{"compound": "gas-phase dissociation CHF2CHF⁻ (in loosely held pieces) → CHF=CHF + F⁻", "system": "parent molecule: 1,2,2-trifluoroethyl radical", "method": "ωB97M-V//ωB97X-D3(BJ)", "remark": "not checked against measurements", "dissociation energy at 0 K [eV]": 0.94}
{"compound": "the gas-phase dissociation InMe(NEt2)⁺ → In(NEt2)⁺ + CH3", "method": "ωB97M-V//ωB97X-D3(BJ)", "remark": "not checked against measurements", "dissociation energy at 0 K [eV]": 1.86}
{"compound": "anion dissociation (TaOI2⁻ → TaI2 + O⁻, gas phase)", "method": "ωB97M-V//ωB97X-D3(BJ)", "remark": "not checked against measurements; a ground state's spin is unsure", "dissociation energy at 0 K [eV]": 8.69}
{"compound": "H loss from SnH(OH)3⁺ to give Sn(OH)3⁺ in the gas phase", "method": "ωB97M-V//ωB97X-D3(BJ)", "remark": "not checked against measurements", "dissociation energy at 0 K [eV]": 0.75}
{"compound": "gas-phase dissociation CoCp(CO)⁻ → Co(CO)⁻ + Cp", "method": "ωB97M-V//ωB97X-D3(BJ)", "remark": "not checked against measurements; spin-contaminated", "dissociation energy at 0 K [eV]": 4.03}
{"compound": "gas-phase dissociation SiF2(OSiH3)⁺ → SiF2 + SiH3O⁺ (rearranged)", "method": "ωB97M-V//ωB97X-D3(BJ)", "remark": "not checked against measurements", "dissociation energy at 0 K [eV]": 1.78}
{"compound": "the gas-phase dissociation Ru(MeCp)(NH2)⁺ → Ru(MeCp)⁺ + NH2", "method": "ωB97M-V//ωB97X-D3(BJ)", "remark": "not checked against measurements", "dissociation energy at 0 K [eV]": 2.67}
{"compound": "the gas-phase dissociation nBuOH⁺ (rearranged) → nBu + OH⁺", "system": "parent molecule: 1-butanol", "method": "ωB97M-V//ωB97X-D3(BJ)", "remark": "not checked against measurements", "dissociation energy at 0 K [eV]": 7.54}
{"compound": "reaction WH3⁺(g, rearranged) → WH2(g) + H⁺(g)", "method": "ωB97M-V//ωB97X-D3(BJ)", "remark": "not checked against measurements; a ground state's spin is unsure", "dissociation energy at 0 K [eV]": 7.76}
{"compound": "reaction CoOI2⁺(g, rearranged) → CoOI(g) + I⁺(g)", "method": "ωB97M-V//ωB97X-D3(BJ)", "remark": "not checked against measurements; includes a large, rough spin-orbit shift", "dissociation energy at 0 K [eV]": 2.72}
{"compound": "gas-phase dissociation Hdmae⁺ → CH2NMe2⁺ + CH2OH", "system": "parent molecule: 2-dimethylaminoethanol", "method": "ωB97M-V//ωB97X-D3(BJ)", "remark": "not checked against measurements", "dissociation energy at 0 K [eV]": 1.26}
{"compound": "the gas-phase dissociation CuCl(PF3)⁺ → CuCl + PF3⁺", "method": "ωB97M-V//ωB97X-D3(BJ)", "remark": "not checked against measurements; the double hybrid and the other functionals disagree", "dissociation energy at 0 K [eV]": 2.94}